Computed values

Within PBEsol, ordered Hg0.125Zn0.875S0.875Te0.125 (Pm) is found to have a shear modulus (Hill average) of 28.86 GPa, a Young's modulus (Hill average) of 76.17 GPa and a Poisson's ratio (Hill average) of 0.320.
Within PET-MAD-S 1.6 (machine-learned potential), CsKH2Br4 (I422) is found to have a shear modulus (Hill average) of 5.38 GPa, a Young's modulus (Hill average) of 14.08 GPa, a highest zone-centre vibration of the computed cell of 817.7 cm⁻¹, an energy of mixing from KHBr2 and CsHBr2 in the I4/mcm structure of 15.11 meV/atom and a Poisson's ratio (Hill average) of 0.310.
Within PET-OMAD-S (machine-learned potential), Pd8Ag5Au (C2/m) is found to have a shear modulus (Hill average) of 47.65 GPa, a Young's modulus (Hill average) of 129.6 GPa, a highest zone-centre vibration of the computed cell of 208.4 cm⁻¹, an energy of mixing from Pd4Au3 and Pd4Ag3 in the Immm structure of -2.112 meV/atom, a Poisson's ratio (Hill average) of 0.360 and a longitudinal speed of sound in a polycrystal of 4.222 km/s.
Within MACE-MPA-0 (machine-learned potential), BaMgInGa3 (P3m1) is found to have a shear modulus (Hill average) of 12.84 GPa, a Young's modulus (Hill average) of 34.06 GPa, a highest zone-centre vibration of the computed cell of 163.8 cm⁻¹, an energy of mixing from BaMgGa4 and BaMgIn4 in the P6/mmm structure of 15.79 meV/atom, a Poisson's ratio (Hill average) of 0.327 and a longitudinal speed of sound in a polycrystal of 3.059 km/s.
Within AM05, Zn2PBr (I-42d) is found to have a shear modulus (Hill average) of 17.81 GPa, a Young's modulus (Hill average) of 47.34 GPa, an elastic constant C11 of 57.93 GPa, an elastic constant C12 of 38.93 GPa, an elastic constant C13 of 38.50 GPa and an elastic constant C33 of 69.74 GPa.
RuPt4Pd (P4/mmm) was studied in PET-OMat-S (machine-learned potential), where its shear modulus (Hill average) equals 81.63 GPa, its Young's modulus (Hill average) equals 219.3 GPa, its elastic constant C11 equals 367.8 GPa, its elastic constant C12 equals 154.2 GPa, its elastic constant C13 equals 187.5 GPa and its elastic constant C33 equals 306.6 GPa.
Within PET-OMAD-S (machine-learned potential), ordered Hf4.5Ti1.5Ga2N (I4mm) is found to have a shear modulus (Hill average) of 46.88 GPa, a Young's modulus (Hill average) of 125.0 GPa, a highest zone-centre vibration of the computed cell of 578.7 cm⁻¹, an energy of mixing from Ti6Ga2N and Hf6Ga2N in the P4/mmm structure of 1.675 meV/atom, a Poisson's ratio (Hill average) of 0.333 and a longitudinal speed of sound in a polycrystal of 4.083 km/s.
Within PET-MAD-S 1.6 (machine-learned potential), Al5NP4 (Imm2) is found to have a shear modulus (Hill average) of 58.52 GPa, a Young's modulus (Hill average) of 145.5 GPa, a highest zone-centre vibration of the computed cell of 657.9 cm⁻¹, a Poisson's ratio (Hill average) of 0.243, a Vickers hardness (empirical estimate) of 8.836 GPa and a longitudinal speed of sound in a polycrystal of 8.301 km/s.
AlGeP (P3m1) was studied in PET-OMAD-S+D3(BJ) (machine-learned potential), where its shear modulus (Hill average) equals 41.95 GPa, its Young's modulus (Hill average) equals 107.1 GPa, its elastic constant C11 equals 144.1 GPa, its elastic constant C12 equals 52.64 GPa, its elastic constant C13 equals 42.45 GPa and its elastic constant C33 equals 155.5 GPa.
Within PET-OMat-S (machine-learned potential), SnZn3S4 (P-43m) (remark: doubtful: the cell is unstable against strain in DFT) is found to have a shear modulus (Hill average) of 9.22 GPa, a Young's modulus (Hill average) of 26.23 GPa, an elastic constant C11 of 73.07 GPa, an elastic constant C12 of 47.32 GPa, an elastic constant C44 of 7.36 GPa and a Poisson's ratio (Hill average) of 0.422.
Ti2HgCl4 (C2/m) was studied in rVV10, where its shear modulus (Hill average) equals 11.55 GPa, its Young's modulus (Hill average) equals 29.36 GPa and its Poisson's ratio (Hill average) equals 0.271.
ZrMoN2 (P31m) was studied in PBEsol, where its shear modulus (Hill average) equals 156.1 GPa, its Young's modulus (Hill average) equals 395.5 GPa, its elastic constant C11 equals 458.9 GPa, its elastic constant C12 equals 203.6 GPa, its elastic constant C13 equals 156.3 GPa and its elastic constant C33 equals 602.3 GPa.